Computed values

gas-phase dissociation B(NHMe)3 → B(NHMe)2 + NHMe by CCSD(T)//ωB97X-D3(BJ) (remark: not checked against measurements) => 0 K bond dissociation energy 5.07 eV
gas-phase dissociation SiF(NMe2) → SiF + NMe2 by CCSD(T)//ωB97X-D3(BJ) (remark: not checked against measurements) => 0 K bond dissociation energy 4.22 eV
gas-phase dissociation Hf(MeCp)2Me → Hf(MeCp)2 + CH3 by r2SCAN-D4//ωB97X-D3(BJ) (remark: not checked against measurements; a ground state's spin is unsure) => 0 K bond dissociation energy 3.06 eV
the gas-phase dissociation GaMe3(OH2) → GaMe2(OH2) + CH3 by CCSD(T)//ωB97X-D3(BJ) (remark: not checked against measurements) => 0 K bond dissociation energy 3.36 eV
the gas-phase dissociation Hnacnac → CH3NC(CH3)CHC(CH3)NH + CH3, parent molecule: N,N'-dimethyl-2,4-pentanediimine (enamine) by PBE0-D3(BJ)//ωB97X-D3(BJ) (remark: not checked against measurements) => 0 K bond dissociation energy 3.12 eV
gas-phase dissociation Nb(NtBu)Cl → Nb(NtBu) + Cl by ωB97M-V//ωB97X-D3(BJ) (remark: not checked against measurements) => 0 K bond dissociation energy 4.79 eV
gas-phase dissociation CH2(SiMe3)2 → CH2SiMe3 + SiMe3, parent molecule: bis(trimethylsilyl)methane by r2SCAN-D4//ωB97X-D3(BJ) (remark: not checked against measurements) => 0 K bond dissociation energy 3.61 eV
unimolecular gas-phase decomposition of RuF2(NH2) to RuF2 + NH2 by CCSD(T)//ωB97X-D3(BJ) (remark: not checked against measurements; a ground state's spin is unsure) => 0 K bond dissociation energy 2.06 eV